First-principles data

We ran r²SCAN+D3(BJ) on the As_S defect in Zr₃SSe₄Te (space group P3m1) (sublattice concentration 1/4) (remark: doubtful: the average over energy may be far from the value at the Fermi level itself, and can even change the other way) and found that its density of states within about 0.4 eV of the Fermi level is 0.124 states/eV per atom. We ran HSE06 hybrid DFT on an Au₄Sn₂Bi₃(110) slab (space group C2/m) (slab thickness = 7.9 Å) (remark: doubtful: it includes the strain energy of another functional's geometry) and found that its surface energy is 0.36 J/m2. When an Au₆Ag₅Ge(001) slab (space group Immm) (slab thickness = 6.1 Å) is calculated with PET-OMat-S (machine-learned potential), the surface energy is 0.88 J/m2. When Zr substituting for Nb in HfNbCuSi2 (space group C2/m) (1 in 6) is calculated with GGA-PBEsol, the density of states within about 0.4 eV of the Fermi level is 0.309 states/eV per atom. We ran vdW-DF2 on Ti₄Ni₄Ge₃Si (space group Pm) and found that its density of states within about 0.4 eV of the Fermi level is 0.570 states/eV per atom. When TaMo₂C₂ (space group P4/mbm) is calculated with TM, the density of states within about 0.4 eV of the Fermi level is 0.569 states/eV per atom. We ran EAM (force field) on Co₄Ni₈Cu (space group C2/m) and found that its volume is 11.0 Å³/atom. We ran r2SCAN meta-GGA on a Hf₂TaNi(110) slab (space group P4/mmm) (slab thickness = 6.6 Å) and found that its density of states within about 0.2 eV of the Fermi level is 0.899 states/eV per atom. We ran GGA-PBEsol on a HfTiN₂(112̄0) slab (space group R3̄m) (slab thickness = 7.7 Å) and found that its surface energy is 3.01 J/m2. When a VCu₂(100) slab (space group I4/mmm) (slab thickness = 8.8 Å) is calculated with GGA-PBEsol, the density of states within about 0.2 eV of the Fermi level is 0.829 states/eV per atom, the spin polarisation near the Fermi level is -12.71 % and the largest spin moment on one atom is 0.838 μB. When the neutral Vac_N defect in Ti₄AlSiN₂ (space group P6̄m2) (32-atom supercell, elemental reference states) is calculated with r2SCAN meta-GGA, the formation energy is 4.62 eV. When V₃CrAl₂C₂ (space group P3m1) is calculated with GGA-PBEsol, the density of states within about 0.2 eV of the Fermi level is 0.593 states/eV per atom, the shear modulus (Hill average) is 141.4 GPa, the Young's modulus (Hill average) is 339.1 GPa, the elastic constant C11 is 364.0 GPa, the elastic constant C12 is 80.66 GPa and the elastic constant C13 is 115.4 GPa. When a Ru₃GaAl₂(010) slab (space group Cmmm) (slab thickness = 19.0 Å) is calculated with HSE06 hybrid DFT (remark: doubtful: it includes the strain energy of another functional's geometry), the surface energy is 2.53 J/m2. When the (100) surface of SrCrNiP2 (space group I-4m2) (3.8 Å film) is calculated with r2SCAN meta-GGA, the density of states within about 0.2 eV of the Fermi level is 0.669 states/eV per atom, the spin polarisation near the Fermi level is 12.70 % and the largest spin moment on one atom is 3.074 μB. We ran MGGAC on Bi substituting for Cd (site 1 of 2) in MgCd3Te4 (space group Amm2) (16.7% Bi) and found that its net spin moment of the cell is 1.002 μB and its largest spin moment on one atom is 0.366 μB. When the neutral N_Si defect in Ti₅Si₃N (space group P6₃/mcm) (36-atom supercell, elemental reference states) is calculated with TM (remark: doubtful: it includes the strain energy of another functional's geometry), the formation energy is 1.46 eV. When Ca₂Cu₃O₅ (space group Cmmm) is calculated with SevenNet-l3i5 (machine-learned potential), the formation energy is -1.52 eV/atom. When a BaMgCu₂(112̄0) slab (space group P6₃/mmc) (slab thickness = 9.0 Å) is calculated with HSE12 (remark: doubtful: it includes the strain energy of another functional's geometry), the surface energy is 0.64 J/m2. When the neutral Vac_Ta defect in TaW₃N₄ (space group Pmm2) (32-atom supercell, elemental reference states) is calculated with r2SCAN meta-GGA, the formation energy is 0.23 eV. We ran PET-OMat-S (machine-learned potential) on In₃TeSeS₂ (space group P1̄) and found that its bulk modulus is 38 GPa. When a Sc₄O₅(001) slab (space group I4/m) (slab thickness = 8.6 Å) is calculated with GGA-PBEsol, the calculated band gap is 0.00 eV. When the Cr_Si defect in β-K2SO4-type dibarium silicate (sublattice concentration 1/4) is calculated with r²SCAN+rVV10, the net spin moment of the cell is 2 μB and the largest spin moment on one atom is 1.545 μB. We ran GGA-PBEsol on the neutral Vac_Ir defect in La₈Ir₃RhAu₃ (space group R3̄m) (30-atom supercell, elemental reference states) and found that its formation energy is 1.45 eV. We ran HSE06 hybrid DFT on an Au₂Cu₁₃(010) slab (space group P1̄) (slab thickness = 10.8 Å) and found that its work function is 4.41 eV.